amorphous SiO2 with 4.1 OH per nm², band of the rock of CH3 bonded to N (mixed with the rock of CH3 bonded to C; rock of CH2 bonded to C and N; the higher in wavenumber of 2 such; one mode per cell) at the reacting site after the step (O)2Hf(NEtMe)2* + H2O → (O)2Hf(NEtMe)(OH)* + HNEtMe (earlier: Hf(NEtMe)4 binds at O-H and loses NEtMe as HNEtMe, then the grafted group loses NEtMe as HNEtMe to another O-H), 1.5 nm² cell; r2SCAN+rVV10 (remark: one small patch, and a learned potential made the glass; the product may have lower forms); relative weight of the specified vibration in the band: 29 %